trigonal AlB2N2P (space group P3m1, no. 156) (+1.5% biaxial (0001) strain at constant perpendicular cell length) was studied in LAK, where its energy relative to the unstrained cell equals 6.009 meV/atom and its mean in-plane stress, positive in tension equals 6.997 GPa.
ZnGeN2 (space group R-3m) (-2.4% biaxial strain in the (0001) plane) was studied in PBEsol, where its energy relative to the unstrained cell equals 19.48 meV/atom and its mean in-plane stress, positive in tension equals -14.08 GPa.
Within PBEsol, B2NP (space group P3m1) (-1.5% biaxial strain in the (0001) plane) is found to have an energy relative to the unstrained cell of 6.911 meV/atom and a mean in-plane stress, positive in tension of -7.926 GPa.
Within MACE-MPA-0 (machine-learned potential), Cu (space group Fm-3m) (-1.6% biaxial strain in the (001) plane) is found to have an energy relative to the unstrained cell of 2.223 meV/atom and a mean in-plane stress, positive in tension of -1.981 GPa.
rhombohedral lithium nitrate (space group R-3c, no. 167) ((0001) in-plane biaxial strain of +1.6%) was studied in PET-OMAD-S (machine-learned potential), where its energy relative to the unstrained cell equals 1.832 meV/atom and its mean in-plane stress, positive in tension equals 1.843 GPa.
Within LDA, rock salt calcium monosulfide ((111) in-plane biaxial strain of +0.8%) is found to have an energy relative to the unstrained cell of 1.018 meV/atom and a mean in-plane stress, positive in tension of 0.988 GPa.
omega-phase titanium ((0001) in-plane biaxial strain of -1.5%) was studied in MEAM (force field), where its energy relative to the unstrained cell equals 6.175 meV/atom and its mean in-plane stress, positive in tension equals -3.797 GPa.
Within AM05, tetragonal B3N2P (space group I-4m2, no. 119) (+2% biaxial (100) strain at constant perpendicular cell length) is found to have an energy relative to the unstrained cell of 12.95 meV/atom and a mean in-plane stress, positive in tension of 13.46 GPa.